First-principles data

We ran r2SCAN+rVV10 on monoclinic K₂MnU₂S₆ (potassium manganese uranium sulfide) (space group C2/m) and found that its volume is 26.9 Å³/atom.
When monoclinic Ca₂Ru₂Si₂B (space group C2/m) is calculated with r2SCAN, the volume is 17.8 Å³/atom.
We ran r2SCAN on L21 Co₂FeSn and found that its states at the Fermi level is 0.14 per eV per atom.
We ran r2SCAN shifted to the HSE06 gap on monoclinic TlPuV₂O₈ (thallium plutonium vanadium oxide) (space group C2/m) and found that its refractive index at long wavelengths is 2.04, its electronic permittivity is 4.14, its refractive index at 589 nm is 2.13, its birefringence at long wavelengths is 0.070, its birefringence at 589 nm is 0.059 and its onset of direct absorption at 1 per μm is 2.77 eV.
We ran r2SCAN on cubic Hf-Ti-Mn-Co compound HfTiMnCo (space group F4̄3m) and found that its reflectance (450 nm) is 57 %, its reflectance (550 nm) is 54 %, its reflectance (633 nm) is 52 % and its reflectance (650 nm) is 52 %.
When monoclinic Zn₄(P₂Se₆)₃ (space group C2/m) is calculated with r2SCAN+rVV10, the energy above hull is 9 meV/atom, the cohesive energy is 3.01 eV/atom and the density is 4.33 g/cm³.
When tetragonal Ti-Ta-Nb compound Ti₂TaNb (space group P4/mmm) is calculated with r2SCAN, the states at the Fermi level per eV per atom of its element (Ti 3d) is 0.94, the states at the Fermi level per eV per atom of its element (Ta 5d) is 1.04 and the states at the Fermi level per eV per atom of its element (Nb 4d) is 1.12.
We ran HSE06 on defect chalcopyrite CdGa₂Se₄ and found that its computed band gap is 2.44 eV. Experimentally, it has a band gap of 2.32 eV (defect chalcopyrite, direct, unpolarized optical absorption).
When Ca2PbCoCl8 (space group P2/m) is calculated with r2SCAN+U+rVV10, the distance to the next valence band of its spin is 0.16 eV.
When orthorhombic Ba₃CrN₄ (barium chromium nitride) (space group Pnma) is calculated with r2SCAN, the mean Bader basin volume (Ba) is 24.0 Å³, the mean Bader basin volume (Cr) is 7.6 Å³ and the mean Bader basin volume (N) is 16.7 Å³.
We ran r2SCAN on RuSbO4 (space group P2/c) and found that its volume is 11.2 Å³/atom.
We ran r2SCAN+rVV10 on GeAsTe (space group Pnna) and found that its field gradient Vzz (As) is -14.0 ×10²¹ V/m², its field gradient's asymmetry (As) is 0.45, its quadrupole coupling size (As) is 105 MHz, its highest NQR line (As) is 54.3 MHz, its field gradient Vzz (Te) is -56.8 ×10²¹ V/m² and its field gradient's asymmetry (Te) is 0.28.
We ran r2SCAN+rVV10 on monoclinic Na₃Ce₂USe₆ (sodium cerium uranium selenide) (space group C2/m) and found that its nearest neighbours (U–Se) is 2.95 Å, its nearest neighbours (Ce–Se) is 2.98 Å and its nearest neighbours (Na–Se) is 3.03 Å.
When CrMn3Pt12 (space group P4/mmm) is calculated with r2SCAN, the states at the Fermi level is 0.83 per eV per atom.
We ran r2SCAN+U+rVV10 on rhombohedral Pb₂VCl₆ (lead vanadium chloride) (space group R3̄) and found that its mean Bader charge (Pb) is 1.35 e, its mean Bader charge (V) is 1.43 e and its mean Bader charge (Cl) is -0.69 e.
We ran r2SCAN on monoclinic Tm-Ir compound Tm₅Ir₂ (space group C2/c) and found that its nearest neighbours (Tm–Ir) is 2.70 Å.
We ran r2SCAN+rVV10 on BiSn4Te2Se (space group P2/m) and found that its band centre from the Fermi level (filled shells, Se 4p) is -3.18 eV.
When triclinic CaCo₂(PO₄)₂ (space group P1̄) is calculated with r2SCAN+U, the field gradient Vzz (Ca) is -1.82 ×10²¹ V/m², the field gradient's asymmetry (Ca) is 0.81, the quadrupole coupling size (Ca) is 1.80 MHz and the highest NQR line (Ca) is 0.359 MHz.
When triclinic La-Ru-Cu compound La₃RuCu (space group P1̄) is calculated with r2SCAN, the quadrupole coupling size (Cu) is 19.7 MHz and the highest NQR line (Cu) is 11.0 MHz.
We ran r2SCAN+U on tetragonal FePO₄ (space group I4̄) and found that its electron density of states mass is 28 m_e, its effective density of conduction states at 300 K is 3.8e+21 per cm³, its distance to the next conduction band of its spin is 0.00 eV, its hole mass is 20 m_e, its hole density of states mass is 16 m_e and its effective density of valence states at 300 K is 1.7e+21 per cm³.
We ran r2SCAN on orthorhombic Ho-Ni-Ga compound HoNiGa₂ (space group Cmcm) and found that its permittivity at 633 nm (ε1) is -4.8 and its permittivity at 633 nm (ε2) is 24.
When Sr2CaTeO6 (space group P21/c) is calculated with r2SCAN, the electron density of states mass is 0.53 m_e, the effective density of conduction states at 300 K is 9.7e+18 per cm³, the distance to the next conduction band is 0.30 eV, the hole mass is 9.3 m_e, the hole density of states mass is 15 m_e and the effective density of valence states at 300 K is 1.4e+21 per cm³.
When CuAgAu2 (space group P4/mmm) is calculated with r2SCAN, the reflectance (450 nm) is 41 %, the reflectance (550 nm) is 68 %, the reflectance (633 nm) is 82 % and the reflectance (650 nm) is 85 %.
We ran r2SCAN on orthorhombic Ti-Pd-Pt compound Ti₂PdPt₅ (space group Pbam) and found that its resistivity times mean free path along worst axis is 45.0 ×10⁻¹⁶ Ω m².